Simulation summary

According to PET-MAD-S 1.6 (machine-learned potential), Ba3ZnP2S in P4/mmm (at 0.5 GPa) has a frequency of the lowest Γ-point optical mode (negative values denote imaginary frequencies) of 36.33 cm^-1.
At the GGA-PBEsol level, Ti2SiGe3 in P3m1, trigonal shows a ΔHf of 0.38 eV per atom.
According to GGA-PBEsol, InCuB2C2 in P-3m1, trigonal (under an applied pressure of 3 GPa) has an atomic volume of 9.9 Å3/atom.
At the DFT-LDA level, MnP-type PtGe in Pnma shows a DOS near EF (about ±0.2 eV) of 0.256 states/eV per atom.